DFT results

CoCuGeSi (Pmc21) was studied in DFT-PBEsol, where its ΔHf equals -0.20 eV atom⁻¹.

The (11-20) surface of rhombohedral Bi (R-3m) (9.0 Å film) was studied in PBE+D3(BJ) (remark: doubtful: it includes the strain energy of another functional's geometry), where its E_surf equals 0.60 J/m². Experimentally, Bi (phase not stated) has a mean surface energy of 0.55 J/m² (523 K).

the tetragonal Cd2ZnS2Se (100) surface (I-4m2) (4.1 Å film) was studied in DFT-PBEsol, where its computed smallest direct gap equals 1.963 eV.

Within DFT (r2SCAN), a substitutional zirconium impurity at the hafnium site (3-fold site) in rhombohedral Hf8C5 (R-3m) (3.12% Zr) is found to have a N(E) within ~0.4 eV of EF of 0.378 states/eV per atom.

the Pd (001) surface (5.9 Å film) was studied in DFT-PBEsol (remark: doubtful: it includes the strain energy of another functional's geometry), where its E_surf equals 2.00 J/m². In experiments on Pd (fcc, Fm-3m), the mean surface energy is 2.1 J/m².

Within r2SCAN+rVV10, rhombohedral BN is found to have a mh* (harmonic average over directions) of 0.940 m0.

Within revPBE, a neutral Hf vacancy in a sheet of HfNI (under -2% of biaxial strain in its plane, 24-atom cell, from the pure elements) (remark: doubtful: it includes the strain energy of another functional's geometry) is found to have a formation enthalpy of 8.20 eV.

Within PBE0@PBE, the rhombohedral GaAl3O6 (11-20) surface (R-3) (4.8 Å film) is found to have an electron affinity (EA) of 3.20 eV.

Within PET-MAD-S 1.6 (machine-learned potential), tetragonal CsRb3Au4 (P4/mmm) is found to have a bulk elastic modulus of 15 GPa.

Within DFT-PBE, the tetragonal Hf2RuNi (110) surface (P4/mmm) (4.5 Å film) is found to have an average nearest-neighbor distance of 2.567 Å, a film thickness measured between the outermost atomic centers of 2.262 Å and a minimum interatomic distance of 2.548 Å.

Within PET-OMat-S (machine-learned potential), tetragonal Zr3CN2 (I4/mmm) is found to have a Hill shear modulus of 149.7 GPa, a Young's modulus (Voigt–Reuss–Hill average) of 369.8 GPa, an elastic stiffness c11 of 427.5 GPa, an elastic stiffness c12 of 163.0 GPa, an elastic stiffness c13 of 111.3 GPa and an elastic stiffness c33 of 466.2 GPa.

Within MACE-MPA-0 (machine-learned potential), YMn6Sn5Ge (P-6m2) is found to have a bulk elastic modulus of 70 GPa.